First-principles data

According to RPBE ΔSCF on r2SCAN+rVV10 geometries, a surface Ti atom (bonded to 5 N, and to Zn of the adsorbate; level with the adsorbate-free surface's top heavy atom; one of 2 alike) beside the adsorbed product of the step ZnEt2 → ZnEt* + Et* on bare TiN(100) (coverage 0.86 per nm²) (remark: its lab check passed, but had no case like this; the product may have lower forms) has a Ti 2p3/2 binding energy shift relative to the substrate peak of -0.05 eV.